Computed values

[r2SCAN on HSE06 geometries] diamond cubic silicon (Fd-3m, cubic), Ag_Si, net charge -1, S = 1 spin state, roughly trigonal (C_3v) (remark: the ground state is unsure): total silver spin population = 0.30 electrons, total silicon spin population = 1.70 electrons